DFT-r2SCAN predicts that the (112̄3) surface plane of Pt₂LuB (P6₂22) has a surface energy of 2.0 J/m2.
DFT-r2SCAN gives the (102) surface plane of Cu₂AgSbSe₄ (I4̄2m) a surface energy of 0.3 J/m2.
DFT-r2SCAN predicts that the (031) surface of Ca2Pt8P (Amm2) has a surface energy of 1.5 J/m2.
r2SCAN+rVV10 gives the (100) surface of Mg2CdZn2Se5 (I-4m2) a surface energy of 0.6 J/m2.